compound  symmetry  system  functional  remark  result
cubic AlN  F-43m, no. 216  pure shear stress on the (111) plane in the [-1-12] direction  r2SCAN meta-GGA  -  strain along the plane normal under 1.4% shear 0.0 %; strain along the plane normal under 3.5% shear 0.0 %; strain along the plane normal under 7% shear 0.1 %; strain along the plane normal under 10.5% shear 0.2 %; strain along the plane normal under 14% shear 0.5 %; strain along the plane normal under 17.5% shear 0.8 %
cubic SrF2  Fm-3m, no. 225  fluorite, sheared on the (001) plane in the [100] direction, all other stresses relaxed to zero  r2SCAN meta-GGA  past the first instability in r2SCAN  strain along the plane normal under 28% shear 2.6 %; strain along the plane normal under 31.5% shear 3.7 %; strain along the plane normal under 35% shear 4.9 %; strain along the plane normal under 38.5% shear 6.3 %; strain along the plane normal under 42% shear 7.5 %; strain along the plane normal under 45.5% shear 8.9 %
hexagonal CdS  P63mc, no. 186  WZ, (0001)[1-100] shear loading, other σij = 0  r2SCAN meta-GGA  -  strain along the plane normal under 1.4% shear 0.0 %; strain along the plane normal under 3.5% shear 0.0 %; strain along the plane normal under 7% shear 0.0 %; strain along the plane normal under 10.5% shear 0.0 %; strain along the plane normal under 14% shear 0.0 %; strain along the plane normal under 17.5% shear -0.1 %
hexagonal MoSi2  P6222, no. 180  C40 phase, pure shear stress on the (0001) plane in the [01-10] direction  r2SCAN meta-GGA  treated as a metal, though r2SCAN gives it a small gap  strain along the plane normal under 21% shear 2.6 %; strain along the plane normal under 22.3% shear 3.1 %; strain along the plane normal under 24.5% shear 3.9 %; strain along the plane normal under 28% shear 4.5 %
cubic BeTe  F-43m, no. 216  pure shear stress on the (111) plane in the [-1-12] direction  r2SCAN meta-GGA  -  strain along the plane normal under 1.4% shear 0.0 %; strain along the plane normal under 3.5% shear 0.0 %; strain along the plane normal under 7% shear 0.2 %; strain along the plane normal under 10.5% shear 0.5 %; strain along the plane normal under 14% shear 0.9 %; strain along the plane normal under 17.5% shear 1.5 %
hexagonal BN  P63/mmc, no. 194  layered hexagonal form, shear on (10-10) in [-12-10], remaining stress components zero  r2SCAN+rVV10  past the first instability in r2SCAN+rVV10  strain along the plane normal under 24.5% shear 3.1 %; strain along the plane normal under 28% shear 3.8 %; strain along the plane normal under 31.5% shear 4.7 %; strain along the plane normal under 35% shear 5.6 %; strain along the plane normal under 38.5% shear 6.4 %; strain along the plane normal under 42% shear 7.2 %
cubic TaC  Fm-3m, no. 225  pure shear stress on the (111) plane in the [11-2] direction  r2SCAN meta-GGA  past the first instability in r2SCAN  strain along the plane normal under 14% shear 1.9 %; strain along the plane normal under 17.5% shear 2.9 %; strain along the plane normal under 21% shear 4.2 %; strain along the plane normal under 24.5% shear 5.4 %; strain along the plane normal under 28% shear 6.8 %; strain along the plane normal under 31.5% shear 8.7 %
tetragonal TiAl  P4/mmm, no. 123  CuAu-type (L1₀), relaxed shear in the (001)[110] slip system  r2SCAN meta-GGA  run without spin, though a magnetic state lies lower at the highest stress  strain along the plane normal under 1.4% shear 0.0 %; strain along the plane normal under 3.5% shear 0.2 %; strain along the plane normal under 7% shear 0.8 %; strain along the plane normal under 10.5% shear 1.7 %; strain along the plane normal under 14% shear 3.0 %; strain along the plane normal under 17.5% shear 4.5 %
TaN  P-62m  ε-phase structure, in shear on (01-10) along [2-1-10], other stresses relaxed  r2SCAN meta-GGA  -  strain along the plane normal under 1.4% shear 0.0 %; strain along the plane normal under 3.5% shear 0.0 %; strain along the plane normal under 7% shear 0.0 %; strain along the plane normal under 10.5% shear 0.1 %; strain along the plane normal under 14% shear 0.2 %; strain along the plane normal under 17.5% shear 0.2 %
hexagonal MoP  P-6m2, no. 187  WC-type, (0001)[2-1-10] shear, other stress components relaxed  r2SCAN meta-GGA  -  strain along the plane normal under 1.4% shear 0.0 %; strain along the plane normal under 3.5% shear 0.1 %; strain along the plane normal under 7% shear 0.3 %; strain along the plane normal under 10.5% shear 0.6 %; strain along the plane normal under 14% shear 1.1 %; strain along the plane normal under 17.5% shear 1.6 %
AlP  F-43m  in shear on (111) along [1-10], other stresses relaxed  r2SCAN meta-GGA  -  strain along the plane normal under 21% shear -0.1 %; strain along the plane normal under 24.5% shear -0.4 %; strain along the plane normal under 28% shear -0.7 %; strain along the plane normal under 31.5% shear -1.0 %; strain along the plane normal under 35% shear -1.4 %; strain along the plane normal under 38.5% shear -2.0 %
WC  P-6m2  WC-type structure, under a constant hydrostatic pressure of 8 GPa, in shear on (0001) along [1-100], other stresses relaxed, stress and strain counted from the hydrostatic state  r2SCAN meta-GGA  -  strain along the plane normal under 15.7% shear 0.8 %; strain along the plane normal under 17.5% shear 1.0 %; strain along the plane normal under 21% shear 1.2 %
cubic CoAl  Pm-3m, no. 221  sheared along [001] on the (110) plane with hydrostatic pressure held at 4 GPa, remaining stresses relaxed, stress and strain referenced to the hydrostatically compressed crystal  r2SCAN meta-GGA  run without spin, though a magnetic state lies lower at the highest stress  strain along the plane normal under 1.4% shear 0.0 %; strain along the plane normal under 3.5% shear 0.2 %; strain along the plane normal under 7% shear 0.6 %; strain along the plane normal under 10.5% shear 1.4 %; strain along the plane normal under 14% shear 2.4 %; strain along the plane normal under 17.5% shear 3.5 %
GaAs  F-43m  in shear on (111) along [1-10], other stresses relaxed  r2SCAN meta-GGA  -  strain along the plane normal under 1.4% shear 0.0 %; strain along the plane normal under 3.5% shear 0.0 %; strain along the plane normal under 7% shear 0.1 %; strain along the plane normal under 10.5% shear 0.2 %; strain along the plane normal under 14% shear 0.3 %; strain along the plane normal under 17.5% shear 0.4 %
cubic In2O3  Ia-3, no. 206  bixbyite, sheared along [11-1] on (011) planes, other stresses held at zero  r2SCAN meta-GGA  -  strain along the plane normal under 1.4% shear 0.0 %; strain along the plane normal under 3.5% shear 0.0 %; strain along the plane normal under 7% shear -0.1 %; strain along the plane normal under 10.5% shear -0.2 %; strain along the plane normal under 14% shear -0.3 %; strain along the plane normal under 17.5% shear -0.4 %
hexagonal IrAl3  P63/mmc, no. 194  Na3As-type, (11-20)[1-100] shear, other stress components relaxed  r2SCAN meta-GGA  -  strain along the plane normal under 18.7% shear 3.5 %; strain along the plane normal under 19.2% shear 3.7 %; strain along the plane normal under 19.7% shear 4.0 %; strain along the plane normal under 20.1% shear 5.4 %; strain along the plane normal under 21% shear 5.8 %
tetragonal RuO2  P42/mnm, no. 136  rutile-type lattice, shear plane (001), shear direction [010], with relaxation of all other stresses  r2SCAN meta-GGA  -  strain along the plane normal under 21% shear 0.0 %; strain along the plane normal under 24.5% shear -0.1 %; strain along the plane normal under 28% shear -0.3 %; strain along the plane normal under 31.5% shear -0.6 %; strain along the plane normal under 33.7% shear -1.0 %; strain along the plane normal under 35% shear -1.3 %
hexagonal ZnO  P63mc, no. 186  wurtzite, (0001)[1-100] shear at a fixed hydrostatic pressure of 4 GPa, other stress components relaxed, stress and strain relative to the hydrostatic state  r2SCAN meta-GGA  -  strain along the plane normal under 21% shear 0.5 %; strain along the plane normal under 24.5% shear 0.5 %; strain along the plane normal under 28% shear 0.5 %; strain along the plane normal under 31.5% shear 0.5 %; strain along the plane normal under 35% shear 0.5 %
Ge  Fd-3m, no. 227  ordered alloy formed by replacing 1 out of every 16 Ge atoms with P, Ge15P (F-43m), uncharged cell, pure shear stress on (111) along [11-2], other stresses zero  r2SCAN meta-GGA  -  strain along the plane normal under 21% shear 0.7 %; strain along the plane normal under 24.5% shear 0.6 %; strain along the plane normal under 28% shear 0.5 %; strain along the plane normal under 31.5% shear 0.2 %; strain along the plane normal under 35% shear -0.1 %; strain along the plane normal under 38.5% shear -0.4 %
tetragonal TiAl3  I4/mmm, no. 139  D022 structure, shear on the (001) plane in the [110] direction, remaining stresses relaxed to zero  r2SCAN meta-GGA  past the first instability in r2SCAN  strain along the plane normal under 21% shear 3.4 %; strain along the plane normal under 22.8% shear 3.9 %; strain along the plane normal under 24.5% shear 4.5 %; strain along the plane normal under 28% shear 5.7 %